Computed values

Ba₄Hf₂ZrPbO₁₂ (#139) was studied in HSE03 (remark: doubtful: it includes the strain energy of another functional's geometry), where its energy of mixing from Ba2HfPbO6 and Ba2HfZrO6 in the P4/mmm structure equals -6.337 meV/atom.